According to DFT (PBEsol), ordered InAs0.25Sb0.75 (space group P3m1) has an average volume per atom of 33.0 Å³/atom.

According to PBEsol+U, TiWO4 (space group I-4m2) (+1% biaxial strain parallel to (001)) has an average volume per atom of 11.2 Å³/atom.